First-principles data

gas-phase dissociative electron attachment e⁻ + CoCp(CO)(OH2) → Co(CO)(OH2)⁻ + Cp by PBE0-D3(BJ)//ωB97X-D3(BJ) (remark: not checked against measurements; a ground state's spin is unsure) => 0 K thermochemical threshold energy 2.62 eV
N_O defect near the interface between amorphous Al<sub>2</sub>O<sub>3</sub> and the amorphous InGa<sub>3</sub>Zn<sub>2</sub>O<sub>8</sub> beneath it, at a depth of 1.8 Å in amorphous Al<sub>2</sub>O<sub>3</sub> from interface 1, with 2 Al and 1 Ga nearest neighbors by r2SCAN (remark: one site in one model; the same calculation in HSE06 missed its lab check) => spacing of the (q/q−1) and (q+1/q) charge transition levels, U_eff = ε(q/q−1) − ε(q+1/q), at q = 0 0.77 eV
Ar at the (10-12)[1-210] symmetric tilt grain boundary in hcp Ru, one solute atom per 0.69 nm² by RPBE (remark: only its sign in r2SCAN was checked against measurements) => Rice-Wang strengthening energy per solute atom (positive = strengthening, negative = embrittling), solute in its most stable site on either fracture surface -7.52 eV
SiGe (space group F-43m) doped with Zn to 1.5×10²¹ cm⁻³ (6.25% substitution of Si), periodically doped ordered alloy, neutral impurities, r2SCAN cell parameters from before doping, excluding SOC by HSE06 on r2SCAN geometries (remark: not checked against measurements) => doping-induced shift of the lowest sublevel of the split valence band edge -0.841 eV, spectral weight of the lowest sublevel of the split valence band edge 15 %, change in energy with doping of the next-to-lowest level arising from valence band edge splitting 0.442 eV, spectral weight in the next-to-lowest level arising from valence band edge splitting 82 %